First-principles data

## Ta₂NbC₃ [P3̄m1], neutral niobium vacancy, 24-atom host supercell, chemical potentials taken from the elemental phases
PET-OMat-S (machine-learned potential) results
formation energy: 3.73 eV

## ThCoSi₃ [I4mm], neutral thorium antisite on the cobalt site, 25-atom host supercell, chemical potentials taken from the elemental phases
r²SCAN+rVV10 results
formation energy: 7.45 eV

## Sb₂Se₂Te [R3̄m], neutral antimony vacancy, 35-atom host supercell, chemical potentials taken from the elemental phases
PBE+D3(BJ) results
formation energy: 1.68 eV

## LaSi₂TaO₈ [I4̄m2], neutral lanthanum vacancy, 48-atom host supercell, chemical potentials taken from the elemental phases
r2SCAN results
formation energy: 15.29 eV

## ScAl₅N₆ [Cm], neutral nitrogen vacancy (site 2 of 6), 36-atom host supercell, chemical potentials taken from the elemental phases
SevenNet-0 (machine-learned potential) results
formation energy: 4.88 eV

## Cd6SSe5 [P3m1], neutral S-on-Se antisite (site 3 of 5), 36-atom cell, from the pure elements
PBE+D3 results
remark: doubtful: it includes the strain energy of another functional's geometry
formation energy: -0.34 eV

## AgAuF4 [I4/mcm], neutral F vacancy, 24-atom cell, from the pure elements
PBEsol results
formation energy: 2.93 eV

## Cd₂MgS₃ [P3m1], neutral sulfur vacancy (next to 1 Cd and 3 Mg), 24-atom host supercell, chemical potentials taken from the elemental phases
LDA results
formation energy: 3.87 eV

## wurtzite MgO, neutral magnesium vacancy, +2.25% biaxial (0001) strain, 36-atom supercell, O-rich conditions
PBE results
formation energy: 3.09 eV

## ordered Ge₀.₂₅Sn₀.₇₅O₂ [P2/m], neutral tin antisite on the germanium site, 48-atom host supercell, chemical potentials taken from the elemental phases
PBEsol results
formation energy: -0.27 eV

## Pd₂Si [I4/mmm], neutral interstitial silicon, +1.5% biaxial (001) strain, 24-atom supercell, Si-rich conditions
PET-OMat-S (machine-learned potential) results
formation energy: 1.42 eV

## Zn₂SiO₄ [I4̄2d], neutral silicon vacancy, 28-atom host supercell, chemical potentials taken from the elemental phases
PET-OMat-S (machine-learned potential) results
formation energy: 14.20 eV

## GaGeTe, neutral tellurium vacancy in a sheet, 24-atom host supercell, chemical potentials taken from the elemental phases
LDA results
remark: doubtful: it includes the strain energy of another functional's geometry
formation energy: 2.59 eV

## K₃TaO₈ [I4̄2m], neutral potassium vacancy (4-fold site), 24-atom host supercell, chemical potentials taken from the elemental phases
SevenNet-0 (machine-learned potential) results
formation energy: 3.34 eV

## WTeO6 [R-3], neutral W vacancy, under +1% of biaxial strain in the (0001) plane (on the ordered crystal's own axes), 32-atom cell, from the pure elements
PBE results
formation energy: 17.26 eV

## TaWN₂ [P6̄m2], neutral tungsten vacancy, 36-atom host supercell, chemical potentials taken from the elemental phases
PW91 results
remark: doubtful: it includes the strain energy of another functional's geometry
formation energy: -2.53 eV

## Cu₃BiSe₂O₈Cl francisite, neutral copper antisite on the selenium site, 30-atom host supercell, chemical potentials taken from the elemental phases
PBE+D3(BJ) results
remark: doubtful
formation energy: 2.72 eV

## ZnS [Cm], neutral interstitial sulfur, supercell size: 30 atoms, chemical potential limit: Zn-rich
PET-MAD-S 1.6+D3(BJ) (machine-learned potential) results
formation energy: 4.41 eV

## Sb₆SeTe₈ [Cm], neutral selenium antisite on the tellurium site (site 4 of 5), 30-atom host supercell, chemical potentials taken from the elemental phases
PBE+D3(BJ) results
formation energy: -0.13 eV

## LiMg7 [P-6m2], neutral Mg vacancy (site 2 of 3), under +0.5% of biaxial strain in the (0001) plane, 48-atom cell, Li-rich
PBE+D3(BJ) results
remark: doubtful: it includes the strain energy of another functional's geometry
formation energy: 1.06 eV

## MgCd4Se3Te2 [Cm], neutral Se vacancy (next to 4 Cd), 30-atom cell, from the pure elements
PBEsol results
formation energy: 2.68 eV

## Zn6S4SeTe [P3m1], neutral S interstitial, 36-atom cell, from the pure elements
PBE+D3(BJ) results
remark: doubtful: it includes the strain energy of another functional's geometry
formation energy: 1.59 eV

## cubic CdTe, neutral tellurium antisite on the cadmium site, supercell size: 32 atoms, chemical potential limit: Cd-rich
MACE-MPA-0 (machine-learned potential) results
formation energy: 2.96 eV

## W₅Ge₃ [P6₃/mcm], neutral tungsten vacancy (8-fold site), supercell size: 32 atoms, chemical potential limit: Ge-rich
PET-OMAD-S (machine-learned potential) results
formation energy: -0.82 eV